Calculated properties

At the SevenNet-l3i5 (machine-learned potential) level, InAlTe2 [Cm] (+1.5% uniaxial strain along [100]) shows a volume of 33 Å³ per atom.

According to r²SCAN, AgSc4AlSe8 [P-42m] (+2.4% uniaxial strain along [100]) has an electron effective mass of 2.07 electron masses.

At the revPBE0 level, PbCsBr₃ [Cmcm] ([100] axis strained uniaxially by -2%) shows a computed smallest direct gap of 4.570 eV.

At the r²SCAN level, W2Mo2Ni [P1] (-1.5% biaxial strain in the (001) plane) shows a longest distance from W to its first shell of neighbours of 3.171 Å and a strain normal to the (001) plane of 2.085 %.